{"formula": "Ruddlesden-Popper-type Ca2HfO4", "case": "stress-free, space group Pbca, the ideal Ruddlesden-Popper cell's axes a ≤ b", "xc": "r2SCAN+rVV10", "remark": "this method missed its lab check", "ω_soft (E ∥ a) [cm-1]": 100, "wavenumber of the soft transverse optical phonon polarised along b [cm-1]": 100, "soft-mode wavenumber along c [cm-1]": 190, "relative contribution of the soft mode to the lattice dielectric constant along a": 0.11, "relative weight of the soft mode in the phonon part of the permittivity (E ∥ b)": 0.11, "c-axis soft-mode contribution normalized to the c-axis ionic dielectric constant": 0.21}
{"formula": "O vacancy near the interface of m-HfO2(001) on a-SiO2", "case": "0.6 Å into the amorphous SiO2 from interface 1, total charge +1, reaction: H in the O vacancy → the vacancy + H on a nearby anion", "xc": "r2SCAN + transition-state theory with a kT/h prefactor", "remark": "one path at one site in one model; not checked against measurements", "log10(k_f/s⁻¹) with zero-point energy correction at 125 °C": -14.5, "log10(k_f/s⁻¹) with zero-point energy correction at 400 °C": -3.1, "log10 k_−1 (k_−1 in s⁻¹, reverse step, ZPE-corrected) at 125 °C": 3.9, "log10 k_−1 (k_−1 in s⁻¹, reverse step, ZPE-corrected) at 400 °C": 7.8}
{"formula": "Hf(NMe2)4 adsorbed on a free monolayer of WSe2", "case": "coverage 0.66 per nm², intact", "xc": "ωB97M-V//r2SCAN+rVV10", "remark": "not checked against measurements", "adsorption energy (negative if bound) [eV]": -0.87}
{"formula": "cleavage of the Ge–Ge bond in the Ge cluster model GeF3-GeH3 by aqueous HF2⁻", "case": "3 further explicit waters, etchant at 1 mol/L, an alternative to the lowest path found, associative path", "xc": "PBE0-D3(BJ)/SMD//B3LYP-D4", "remark": "this method missed its lab check; rough, as a constrained structure stands in for a saddle; ωB97M-V's barriers for Ge and SiGe are far above those from measured etch rates", "Gibbs free energy of activation ΔG‡ at 25 °C for the greatest climb from the reactants or any previously reached minimum [kJ/mol]": 139.9}
{"formula": "bare Cu(111) substrate", "case": "ordered monolayer of the carboxylic acid C11H5F17O2 (R-COOH → RCOO* + ½ H2, R = 1H,1H,2H,2H-perfluorodecyl), 3.64 molecules per nm², 2 per cell", "xc": "rev-vdW-DF2", "remark": "this kind of calculation missed its lab check", "SAM thickness (uncoated surface's top atom to molecules' top atom, H atoms excluded) [Å]": 15.4}
{"formula": "diamond (carbon)", "case": "substitutional fluorine, neutral, 1 unpaired electron, 1e20 defects/cm³", "xc": "PBEsol (partly with r2SCAN force constants) + T-matrix and Boltzmann transport", "remark": "the same calculation in r2SCAN missed its lab check; leaves out scattering by the defect's spin or reorientation; from a small supercell, whose images affect the defect strongly", "loss of lattice thermal conductivity (LTC) at 300 K [%]": 73, "additional thermal resistivity at 300 K [m K/kW]": 1.2}
{"formula": "α-GeTe", "sg": "R3m", "case": "interstitial Cl", "xc": "r2SCAN+rVV10", "remark": "the guest may have taken a host atom's site", "net atomic charge of Cl from Bader analysis, defect charge state -1 [e]": -0.67}
{"formula": "gallium mononitride (GaN)", "case": "defect pair of a vacancy on the gallium sublattice and interstitial fluorine, charge -1, spin 1/2, about C1 symmetry, nucleus: Ga with 4 N at 1.92 to 1.96 Å, 1.92 Å from the atom with the most spin", "xc": "DD-PBE0 on HSE06 geometries", "⁶⁹Ga nuclear quadrupole coupling eQV_zz/h [MHz]": 12.1, "Voronoi spin population of the atom [electrons]": -0.005}
{"formula": "ZrO2, orthorhombic Pbca, antipolar, V_O site fraction 3.12%, uncompensated", "case": "stress-free, Zr32O62 cell", "xc": "LDA", "remark": "not checked against measurements", "pseudocubic lattice parameter, shortest axis [Å]": 4.987, "intermediate pseudo-cubic cell parameter [Å]": 5.009, "maximum pseudocubic lattice parameter [Å]": 5.212}
{"formula": "gas-phase reaction Zn(NMe2)(OiPr) → Zn(OiPr) + NMe2", "xc": "ωB97M(2)//PBE0-D3(BJ)", "remark": "not checked against measurements", "bond dissociation energy at 298 K (as an enthalpy) [kJ/mol]": 289.4}
{"formula": "Hf(MeCp)2Me(OMe) adsorbed on bare Ru(0001)", "case": "coverage 0.63 per nm², reacted: split into HfC13H17O (on Ru) and CH3 (on Ru), 1 Hf-C bond opened", "xc": "rev-vdW-DF2", "remark": "the same calculation in r2SCAN+rVV10 missed its lab check; other products may be lower", "adsorption energy of the reacted state relative to the gas-phase molecule (negative if exothermic) [eV]": -2.33}
{"formula": "perovskite-type SrTiO3 in which magnesium replaces 1 of the titanium atoms and lanthanum replaces 2 of the strontium atoms in 4 formula units", "case": "lowest arrangement found, stress-free, space group P1, pseudocubic axes a ≤ b ≤ c", "xc": "PBEsol", "remark": "not checked against measurements; omits the quantum motion that keeps real SrTiO3 non-polar; includes local shifts around the defects", "average a-axis polar displacement of titanium atoms [Å]": 0.002, "mean polar displacement Δ_Ti along b [Å]": 0.027, "site-averaged Ti polar displacement δ_c [Å]": 0.062}